Formula, Case, Functional, Remark, "Sc 2p3/2 binding energy (referenced to the Fermi level, calibrated to one measured line) [eV]"
bare (111)-oriented copper surface, "Sc atom (bonded to H and 11 C, and to Cu of the surface) of intact adsorbed ScCp3, adsorption density 1.14 nm⁻²", r2SCAN ΔSCF on r2SCAN+rVV10 geometries, "its lab check passed, but had no case like this; partly dissociated, with a bond stretched by over 18%; its calibration, in a metal, may not carry over; less sure for a transition metal in a compound", 399.53